tetragonal MgCdZn2Se4 (space group I-4, no. 82) by r²SCAN => shear modulus G 22 GPa, Young's modulus of elasticity 58 GPa
monoclinic Sr4Ni3C5 (space group C2/m, no. 12) by r²SCAN => shear modulus G 29 GPa, Young's modulus of elasticity 78 GPa
orthorhombic La3Mg4Rh4 (space group Immm, no. 71) by r²SCAN => shear modulus G 23 GPa, Young's modulus of elasticity 62 GPa
scheelite-type ZrGeO4 by r²SCAN => shear modulus G 96 GPa, Young's modulus of elasticity 252 GPa
triclinic KFeH4P4O14 (space group P-1, no. 2) by r2SCAN+U+rVV10 => shear modulus G 26 GPa, Young's modulus of elasticity 63 GPa
tetragonal MgCoGa (space group P4_122, no. 91) by r²SCAN => shear modulus G 66 GPa, Young's modulus of elasticity 163 GPa
monoclinic CsFeF3 (space group C2/c, no. 15) by r2SCAN+U => shear modulus G 22 GPa, Young's modulus of elasticity 59 GPa
rhombohedral YInTe2 (space group R-3m, no. 166) by r2SCAN+rVV10 => shear modulus G 22 GPa, Young's modulus of elasticity 54 GPa
rhombohedral Y2MnAl3 (space group R-3m, no. 166) by PBEsol => shear modulus G 61.6 GPa, Young's modulus of elasticity 147 GPa
rhombohedral TiNb2C2 (space group R-3m, no. 166) by r²SCAN => shear modulus G 141 GPa, Young's modulus of elasticity 352 GPa
rock-salt YAs (space group Fm-3m, no. 225) by r²SCAN => shear modulus G 57.6 GPa, Young's modulus of elasticity 140 GPa
tetragonal TaMn2Al5 (space group I4/mmm, no. 139) by r²SCAN => shear modulus G 96 GPa, Young's modulus of elasticity 224 GPa
rhombohedral C6H12PN3 (space group R3m, no. 160) by r²SCAN => shear modulus G 5 GPa, Young's modulus of elasticity 12 GPa
tetragonal Cu4TiS4 (space group I-42m, no. 121) by r²SCAN => shear modulus G 40 GPa, Young's modulus of elasticity 103 GPa
cubic MgMo2O4 (space group Fd-3m, no. 227) by r2SCAN+U => shear modulus G 43 GPa, Young's modulus of elasticity 118 GPa
hexagonal SrBe3O4 (space group P-62c, no. 190) by r²SCAN => shear modulus G 85 GPa, Young's modulus of elasticity 214 GPa
Ru3Al2Ge4 (space group Cmcm) by r²SCAN => shear modulus G 78 GPa, Young's modulus of elasticity 204 GPa
monoclinic Sn4TeSe3 (space group Pm, no. 6) by r2SCAN+rVV10 => shear modulus G 19 GPa, Young's modulus of elasticity 47 GPa
monoclinic CoH6C4O6 (space group P2_1/c, no. 14) by r2SCAN+U+rVV10 => shear modulus G 16 GPa, Young's modulus of elasticity 34 GPa
rhombohedral Mg3Rh3Ge (space group R-3m, no. 166) by r²SCAN => shear modulus G 69 GPa, Young's modulus of elasticity 175 GPa
Si2N3H (space group Cmc21) by r²SCAN => shear modulus G 102 GPa, Young's modulus of elasticity 236 GPa
tetragonal Fe3Co4Ga (space group P4/mmm, no. 123) by r²SCAN => shear modulus G 114 GPa, Young's modulus of elasticity 290 GPa
BaCr2O4 (space group Pmmn) by r2SCAN+U => shear modulus G 51 GPa, Young's modulus of elasticity 135 GPa
tetragonal Sc3Ir4Zn (space group P4/mmm, no. 123) by r²SCAN => shear modulus G 90 GPa, Young's modulus of elasticity 234 GPa
alpha-NaMnO2 (space group C2/m, no. 12) by r2SCAN+U+rVV10 => shear modulus G 73 GPa, Young's modulus of elasticity 180 GPa
orthorhombic CaMgZn (space group Amm2, no. 38) by r²SCAN => shear modulus G 23 GPa, Young's modulus of elasticity 57 GPa
orthorhombic La3SbN2 (space group Pmmn, no. 59) by r2SCAN+rVV10 => shear modulus G 32 GPa, Young's modulus of elasticity 84 GPa
Ag2CdSiTe3Se (space group P1) by r2SCAN+rVV10 => shear modulus G 13 GPa, Young's modulus of elasticity 36 GPa
tetragonal PbZrO4 (space group I4_1/a, no. 88) by PBEsol => shear modulus G 41 GPa, Young's modulus of elasticity 113 GPa
hexagonal Mo15Se19 (space group P6_3/m, no. 176) by r²SCAN => shear modulus G 18 GPa, Young's modulus of elasticity 47 GPa
monoclinic Ba2ZnO3 (space group C2/c, no. 15) by r²SCAN => shear modulus G 37 GPa, Young's modulus of elasticity 96 GPa
cubic Ti3SbN (space group Pm-3m, no. 221) by r²SCAN => shear modulus G 73.3 GPa, Young's modulus of elasticity 190 GPa